Calculated properties

HSE06 gives Si3GeO8 (space group #1) (remark: doubtful: it includes the strain energy of another functional's geometry) a mixing enthalpy with respect to C2 GeO2 and C2 SiO2 of 5.724 meV per atom.